Calculated properties

| Compound | Method | Remark | Result |
|---|---|---|---|
| Ru on W's site beside a vacancy of S in free-standing monolayer 2H-WS2 | r2SCAN+rVV10 | not checked against measurements | formation energy when neutral (from hcp Ru, bcc W and α-S) 4.33 eV |
| Ni on Mo's site in free-standing monolayer 2H-MoSe2 | rev-vdW-DF2 | not checked against measurements | formation energy of the neutral defect referenced to fcc Ni and bcc Mo 3.72 eV |
| Cu_W in free-standing monolayer 2H-WSe2 | rev-vdW-DF2 | not checked against measurements | formation energy of the neutral defect referenced to fcc Cu and bcc W 4.51 eV |
| Al_S in free-standing monolayer 2H-MoS2 | rev-vdW-DF2 | not checked against measurements | formation energy when neutral (from fcc Al and α-S) 3.62 eV |
| Mn_Mo in free-standing monolayer 2H-MoTe2 | r2SCAN+rVV10 | a lower bound, as the guest's own compounds aren't counted; not checked against measurements | E^f[D^0] at the Mo-rich limit, with α-Mn as the Mn reservoir 0.88 eV; E^f[D^0] at the Te-rich limit, with α-Mn as the Mn reservoir 0.22 eV |
| free-standing 1T-PtSe2 monolayer with W at the Pt site | DFT-HSE06 | a hybrid suits the metal reservoir poorly; not checked against measurements | formation energy when neutral (from bcc W and fcc Pt) 1.47 eV |
| Ni_ad on free-standing ML h-BN | DFT-HSE06 | a hybrid suits the metal reservoir poorly; not checked against measurements | E_f(q = 0), μ_Ni = μ(fcc Ni) 3.22 eV |
| V_Hf center (V = vanadium) in free-standing monolayer HfSe2 (1T polytype) | r2SCAN+rVV10 | depends on the cell's size; not checked against measurements | formation energy when neutral (from bcc V and hcp Hf) 2.59 eV |
| free-standing 1T-HfS2 monolayer with Se at the S site | rev-vdW-DF2 | not checked against measurements | formation energy in the 0 charge state from solid Se and α-S 0.45 eV |